Simulation summary

| Crystal | Case | Functional | Remark | Gibbs energy barrier at 25 °C (largest rise from the reactants or any minimum reached first) [kJ/mol] | Log10 of the Eyring rate per bond in s⁻¹ (25 °C, 1 mol/L of etchant) |
|---|---|---|---|---|---|
| reaction Si(SiH3)F2-SiH3 + F⁻ (Si-Si cleavage, aqueous, Si cluster model) | 3 additional explicit water molecules, 1 M etchant, associative mechanism | LC-ωPBE-D3(BJ)/SMD//B3LYP-D4 | this method missed its lab check | 74.2 | -0.2 |